monoclinic NbMo3O11 (space group Cm, #8), temperature: 1200
functional: PET-MAD, by heating in classical dynamics
temperature of its mean structure's first change of symmetry in dynamics under a universal potential: 562 K

triclinic Y4NiMn3O12 (space group P-1, #2)
functional: r²SCAN+U
volume: 11.1 Å³ per atom

cubic Rb3NbS4 (space group I-43m, #217)
functional: r²SCAN+rVV10
volume: 31.6 Å³ per atom

cubic TiRhGe (space group F-43m, #216)
functional: r²SCAN
density: 7.27 g/cm³
energy above competing phases: 135 meV/atom
cohesive energy: 5.37 eV/atom
states at Fermi level: 1.02 per eV per atom

monoclinic barium metavanadate (BaV2O6) (space group C2/m, #12)
functional: r²SCAN+rVV10
shear modulus: 44 GPa
Young's modulus: 112 GPa

AgBiTe2 (space group R-3m)
functional: HSEsol
theoretical band gap: 0.17 eV
experiment: AgBiTe2 (rocksalt (B1), Fm-3m): band gap = 0.3 eV

tetragonal ordered AgIn0.5Al0.5Se2 (space group I-4, #82)
functional: DD-r²SCANH with spin-orbit coupling
excess of the least direct gap over the band gap by DD-r2SCANH: 0.00 eV

cubic Al5Hf3O9N3 (space group I213, #199)
functional: HSE06
volume: 10.2 Å³ per atom

A-site-ordered perovskite LaMn3Cr4O12
functional: r²SCAN
density: 5.79 g/cm³
energy above competing phases: -9 meV/atom
cohesive energy: 5.60 eV/atom

manganosite (manganese monoxide)
functional: r²SCAN+U
density: 5.38 g/cm³
energy above competing phases: -62 meV/atom
experiment: density = 5.365 g/cm³ (manganosite, periclase group)

triclinic LaFeI5Br (space group P1, #1)
functional: r²SCAN+rVV10
formation energy: -1.03 eV per atom

tetragonal strontium carbonate (SrCO3) (space group P41212, #92)
functional: r²SCAN
net magnetic moment: 0.00 μB per atom